{"compound": "Ru(PF3)5* → Ru(PF3)4* + PF3* on Ru(0001) precovered with 3.8 N atoms/nm²", "system": "1.59 nm² surface supercell", "method": "harmonic transition-state theory on RPBE//rev-vdW-DF2", "remark": "the barrier may be too high, as the path starts above the reactants' lowest state; further bonds break past the saddle; the reactant is unbound in this method, so this means little", "log10(k_1/s⁻¹), forward step, T = 200 °C": -15.6, "log10(k_1/s⁻¹), forward step, T = 300 °C": -10.6, "log10(k_1/s⁻¹), forward step, T = 400 °C": -7.2}